{"formula": "Rb2AuPuO6", "sg": "I4/mmm", "xc": "r²SCAN+U", "volume [Å³/atom]": 16.3}
{"formula": "Y6MgRu2", "sg": "Immm, No. 71", "xc": "DFT (r2SCAN)", "volume [Å³/atom]": 26.6}